DFT results

rev-vdW-DF2 run on α-cristobalite SiO2(101) with 4.9 single silanols per nm², band of the O-H stretch of weakly hydrogen-bonded OH bonded to Hf and Si (one mode per cell) at the reacting site after the step Ge-O-H* + Hf(NMe2)4 → Ge-O-Hf(NMe2)3* + HNMe2 (earlier: GeCl4 binds at O-H and loses Cl as HCl, then H2O replaces the grafted group's Cl with OH, releasing HCl (three times)), 1.6 nm² cell (remark: not checked against measurements; the product may have lower forms) finished: IR intensity per cell with the field normal to the surface = 0.2 km/mol